DFT results

Task: estimate the r²SCAN+rVV10 result for the reaction Si-H + H2O → Si-OH + H2 of one molecule with one Si-H bond in a-SiCN:H with 39 at.% H (modeled as Si$_{36}$N$_{22}$C$_{28}$H$_{54}$) (at one 1.49 Å bond picked for a low transition state, with the attacked Si bonded to 1 H, 2 N and 1 C, and the leaving H to 1 Si, at the transition state) (remark: the glass is a bond-switching model; other bonds change too).
Answer: Bader charge of the attacked Si 2.82 e, Bader charge of the leaving H -0.02 e, Bader charge of the molecule's O -1.40 e and Bader charge of the transferred H 0.02 e

Task: estimate the r²SCAN+rVV10 result for the reaction Si-O + H2O → Si-OH + H-O of one molecule with one Si-O bond in porous methylated silica glass (SiCOH) containing two CH3 groups per three Si (modeled by Si$_{27}$C$_{18}$O$_{45}$H$_{54}$) (at one 1.63 Å bond picked for a low product, with the attacked Si bonded to 3 O and 1 C, and the leaving O to 2 Si at an angle of 160° to the bond, with the molecule beside it, before it reacts) (remark: the glass is a bond-switching model).
Answer: Bader charge of the attacked Si 3.15 e, Bader charge of the leaving O -1.66 e, Bader charge of the molecule's O -1.25 e and Bader charge of the transferred H 0.62 e